## pyrochlore Lu2Hf2O7 in Fd-3m
SevenNet-0 (machine-learned potential) results
enthalpy of formation: -3.6 eV/atom

## rhombohedral SiGe in R-3m
rev-vdW-DF2 results
enthalpy of formation: 0.4 eV/atom